Calculated properties

When HLiS (Ama2, No. 40) (+2.25% shear strain between [001] and [010]) is calculated with DFT-PBEsol, the lowest zone-center optical phonon frequency (negative if imaginary) is 102.4 1/cm, the average high-frequency dielectric constant is 3.279 and the n_avg (long-wavelength limit, mean over directions) is 1.811.